When K5H3F2(1 1 0) (No. 12) (14.6 Å film) is calculated with DFT-LDA, the electron affinity is 1.0 eV. When InGa2Sb3(1 1 0) (No. 36) (8.6 Å film) is calculated with HISS+SOC, the electron affinity is 3.6 eV. When a (010) film of SiS2 (about 12 Å thick) is calculated with HISS, the electron affinity is 3.7 eV. When the (11-20) surface of AlGaN2 (P3m1) (6.3 Å film) is calculated with HSE06@PBE, the electron affinity is 3.2 eV.